Formula, Space group, Functional, Remark, ω_max(Γ) [cm⁻¹]
Ga2InBN4, Pm, r²SCAN, without LO-TO splitting, 920